When an O atom (neighbours Ga at 1.85 Å (which has 4 O), Zn at 1.92 Å (4 O), In at 2.14 Å (5 O), Zn at 2.42 Å (3 O); 2.54 Å from the defect) at an O vacancy (charge 0; the missing O was bonded to 1 Ga and 2 Zn; nearest metals Zn at 1.7 Å, Ga at 1.9 Å, Zn at 2.5 Å, Zn at 3.3 Å and Ga at 3.8 Å) in amorphous InGaZnO₄ with a low mass density of 5.53 g cm⁻³ (1 eV broadening, energy scale calibrated to ZnO's measured peak) is calculated with r2SCAN with half a core hole (remark: such values missed their lab check; a learned potential made the glass; it may ionize in a larger cell), the O K-edge absorption threshold (taken at a cross-section of 0.25 Mb) is 532.15 eV, the intensity-weighted mean energy of the O K-edge absorption (528–548 eV) is 538.70 eV, the energy position of peak 1 of 3 in the O K-edge X-ray absorption near-edge structure is 536.3 eV, the O K-edge NEXAFS peak energy (2nd peak out of 3) is 539.0 eV and the oxygen K-edge NEXAFS peak position (3rd peak out of 3) is 544.0 eV.